PBEsol gives the (10-11) surface of Hf2Zr3N4 in P-3m1 (8.2 Å film) a calculated band gap of 0.00 eV.